DFT results

BaTaN₃ (Cmcm, orthorhombic) was studied in HSE12s, where its effective mass of electrons equals 0.51 m_e.